Simulation summary

| formula | symmetry | case | theory | remark | electron effective mass [electron masses] | lab value |
|---|---|---|---|---|---|---|
| Sr2PbSnO6 | Fm-3m | - | r²SCAN | - | 0.14 | - |
| ScPb2TaO6 | Pmm2 | - | LAK | - | 0.36 | - |
| ScGaAlN3 | P3m1 | - | GGA-PBE | - | 0.47 | - |
| LuAl3O6 | R3 | - | PBE+D3 | - | 0.37 | - |
| TiGeSiO6 | P2 | -3% uniaxial strain along [010] | r²SCAN | doubtful | 3.16 | - |
| 21R-SiC | - | - | GFN1-xTB (tight binding) | - | 0.59 | SiC (alpha, wurtzite, P63mc): electron mass 0.6 m_e (300 K) |
| wurtzite MgTe | P63mc | -1% biaxial strain in the (0001) plane | GGA-PBEsol | - | 0.17 | - |
| MgV2O6 | C2/m | +1.6% uniaxial strain along [100] | GGA-PBE | doubtful | 2.82 | - |
| Sn3GeO4 | C2/m | at 3 GPa | rev-vdW-DF2 | - | 0.33 | - |
| In2GeSiO7 | Cm | - | WC | - | 0.27 | - |
| tetragonal CsPbI3 | - | +2% biaxial strain in the (001) plane, other dimensions held | GGA-PBE | - | 0.20 | - |
| Ag2PbO2 | C2/c | -2% uniaxial strain along [100] | GGA-PBE | - | 0.56 | - |
| ScAl3O6 | R-3 | - | r²SCAN | doubtful | 2.77 | - |
| CdMnTe2 | P-4m2 | - | GGA-PBE | - | 0.66 | - |
| SnSi5C6 | P3m1 | - | revPBE | - | 0.42 | - |
| Ba3HfTi2O9 | P4/mmm | -1% uniaxial strain along [001] | GGA-PBE | - | 0.68 | - |
| GeS | - | freestanding sheet, +1.2% biaxial strain in its plane | r²SCAN | doubtful | 0.45 | - |
| Cs2TeSe2 | Cmc21 | +0.8% uniaxial strain along [010] | DFT-LDA | - | 0.55 | - |
| TiSn3S3Se5 | P3m1 | -0.5% biaxial strain in the (0001) plane | vdW-DF-cx | doubtful: the gap is so narrow that the bands may be inverted | 0.77 | - |
| YSc2In3N6 | Cm | - | DFT-LDA | - | 0.20 | - |
| SnGe3Si2N8 | Pm | -1.6% uniaxial strain along [010] | GGA-PBEsol | - | 0.32 | - |
| AlH3 | R-3c | +2% uniaxial strain along [0001], other dimensions held | GGA-PBEsol | - | 0.29 | - |
| HgZn4Se4Te | Imm2 | +2.4% biaxial strain in the (001) plane, other dimensions held | GGA-PBE | doubtful: the gap is so narrow that the bands may be inverted | 0.04 | - |
| ZrMoO5 | Pm | - | DFT-LDA | doubtful | 0.75 | - |